Calculated properties

At the DFT-HSE06 level, monoclinic Ca2YbRuO6 (P2_1/c) shows a calculated minimum direct band gap of 2.63 eV.
At the r2SCAN+rVV10 level, rhombohedral Rb3TaTeSe3 (R3m) shows a calculated minimum direct band gap of 2.33 eV and a calculated band gap including spin-orbit coupling of 2.20 eV.
According to DFT-HSE06, hexagonal CsCrF4 (P-62m) has a calculated minimum direct band gap of 5.08 eV.
According to DFT-HSE06, triclinic Bi4Nb2O11 (P-1) has a calculated minimum direct band gap of 3.52 eV, a calculated band gap including spin-orbit coupling of 3.43 eV and a calculated lowest direct energy gap with spin–orbit effects of 3.47 eV.
At the DFT-HSE06 level, orthorhombic Ca3Ga4O9 (Cmm2) shows a calculated minimum direct band gap of 4.43 eV and a calculated band gap including spin-orbit coupling of 4.43 eV.
According to DFT-r2SCAN, monoclinic CsBa2PuO6 (P2_1/c) has a calculated minimum direct band gap of 2.17 eV and a calculated band gap including spin-orbit coupling of 1.50 eV.
At the r2SCAN+U+rVV10 level, rhombohedral CrF3·9H2O (R3) shows a calculated minimum direct band gap of 4.34 eV.
According to DFT-HSE06, hexagonal K3SmSi2O7 (P6_3/mcm) (remark: 4f levels left out) has a calculated minimum direct band gap of 5.20 eV.
According to DFT-HSE06, CaHfGe2O7 (C2) has a calculated minimum direct band gap of 5.89 eV, a calculated band gap including spin-orbit coupling of 5.89 eV and a calculated lowest direct energy gap with spin–orbit effects of 5.89 eV.
At the DFT-HSE06 level, trigonal MgMoF6 (P-31c) shows a calculated minimum direct band gap of 2.38 eV.
At the DFT-HSE06 level, trigonal RbNiIO6 (P312) shows a calculated minimum direct band gap of 3.27 eV, a calculated band gap including spin-orbit coupling of 3.23 eV and a calculated lowest direct energy gap with spin–orbit effects of 3.23 eV.
At the GW (G0W0 from r2SCAN) level, MgCdTe2 (P3m1) shows a calculated minimum direct band gap of 2.63 eV, a QP weight at the VBM of 0.78, a quasiparticle renormalization factor Z at the CBM of 0.80, a calculated band gap including spin-orbit coupling of 2.37 eV and a calculated lowest direct energy gap with spin–orbit effects of 2.37 eV.